Calculated properties

Task: estimate the r2SCAN ΔSCF result for Cl on O's site next to a vacancy of O in monoclinic ZrO2 in P21/c (charge -1, on the O site with 3 Zr at 2.05 to 2.16 Å, atom: Zr with 5 O at 2.13 to 2.34 Å and 1 Cl at 2.43 Å, 2.1 Å from the defect) (remark: such values missed their lab check, which had only other elements).
Answer: initial-state part of the Zr 3d shift (relative to the perfect crystal) -1.53 eV

Task: estimate the PBEsol ΔSCF on HSE06 geometries result for a Zr atom (bonded to 6 O at 2.03 to 2.31 Å; 2.5 Å from the defect's centre; 4.1 Å into the amorphous ZrO2 from the interface) at an O vacancy (charge +1; spin moment 1 μB; 5.6 Å into the amorphous ZrO2 from the interface) in a stack of amorphous Al2O3 capped with amorphous ZrO2 (remark: atoms' shifts narrowly missed their lab check; one small model of the interface; includes a wider rearrangement of the stack).
Answer: initial-state part of the Zr 3d shift (relative to the same atom without the defect) -0.26 eV and final-state (screening) part of the Zr 3d shift (relative to the same atom without the defect) -0.63 eV